[r2SCAN ΔSCF on r2SCAN+rVV10 geometries] amorphous InGaZnO4 with 6.9 OH per nm², surface Ga atom (bonded to 3 O, and to Cl of the adsorbate; 1.1 Å below the adsorbate-free surface's top heavy atom) beside reacted MoO2Cl2 (split into ClMoO2 (on O) and Cl (on Ga)), coverage 0.86 per nm² (remark: its lab check passed, but had no case like this; one small patch, and a learned potential made the glass; the surface is metastable, as it has a lower form; other products may be lower): XPS chemical shift of Ga 2p3/2 from the substrate component = 0.81 eV, Ga 2p3/2 core-level shift excluding final-state screening, relative to the same line of the substrate = 0.48 eV, final-state contribution to the Ga 2p3/2 core-level shift relative to the substrate peak = 0.33 eV